DFT results

Q: What does r2SCAN give for LuScMg3Cd3 [Pmm2]?
A: The calculated bandgap energy is 0.00 eV.

Task: estimate the HSE06 result for RbScO2 [I-42d].
Answer: calculated bandgap energy 4.99 eV